## MnRhAl2 [P4/mmm, #123]
DFT (r2SCAN) results
cell volume per atom: 13.4 A^3/atom

## BaAlBi2 [P4/nmm, #129]
r2SCAN+rVV10 results
mean net atomic charge of Ba from Bader analysis: 1.32 e
mean net atomic charge of Al from Bader analysis: 1.08 e
mean net atomic charge of Bi from Bader analysis: -1.20 e

## Mg2ZrTi [P4mm]
DFT (r2SCAN) results
local magnetic moment on Zr: -0.05 Bohr magnetons
local magnetic moment on Ti: 0.15 Bohr magnetons

## wolframite-type GaTaO4 [P2/c]
DFT (r2SCAN) results
electron density-of-states effective mass: 1.7 m_0
Nc at 300 K: 5.4e+19 cm⁻³
energy distance from the lowest conduction band to the next: 0.02 eV
mh: 2.7 m_0
hole density-of-states effective mass: 7.3 m_0
effective valence band density of states (300 K): 5e+20 cm⁻³

## Ca3Rh6Sn5 [Pmmn]
DFT (r2SCAN) results
Ca 3d partial density of states at the Fermi level per eV per Ca atom: 0.20
Rh 4d partial density of states at the Fermi level per eV per Rh atom: 0.33
Sn 5s partial density of states at the Fermi level per eV per Sn atom: 0.026
Sn 5p partial density of states at the Fermi level per eV per Sn atom: 0.33

## Na3NpO4(OH)2·2H2O [P21/c, #14]
DFT (r2SCAN) results
stiffness matrix element C46: -1.4 GPa

## Ba3AsP2 [P-62m, #189]
r2SCAN+rVV10 results
Vzz(As): 27.1 ×10²¹ V/m²
EFG asymmetry (As): 0.00
magnitude of CQ(As): 204 MHz
highest As NQR frequency: 102 MHz
Vzz(P): 11.8 ×10²¹ V/m²
EFG asymmetry (P): 0.00

## YCu8Ag3 [R3m, #160]
DFT (r2SCAN) results
Y 4d electron count per atom (filled states): 2.4
yttrium 4d band centre (filled states only, Fermi level at zero): -2.99 eV
Cu 3d electron count per atom (filled states): 9.8
copper 3d band centre (filled states only, Fermi level at zero): -3.05 eV
Ag 4d electron count per atom (filled states): 9.8
silver 4d band centre (filled states only, Fermi level at zero): -4.97 eV

## Co(IO3)2·4H2O [P21/c, #14]
r2SCAN+rVV10 results
effective valence band density of states (300 K): 2e+21 cm⁻³
separation of the two highest valence bands in the VBM spin channel: 0.00 eV
ΔE to VB top of opposite spin: 0.72 eV

## Ba5Pd2Au5 [C2/m]
DFT (r2SCAN) results
cell volume per atom: 30.2 A^3/atom

## ScZnSb2 [Cm, #8]
DFT (r2SCAN) results
DOS(EF) (with SOC): 0.42 per eV per atom

## BiSb2Te4 [R-3m, #166]
r2SCAN+rVV10 results
CIELAB lightness: 90
colour parameter a*: -1
color parameter b*: -2
C* (CIELAB color): 2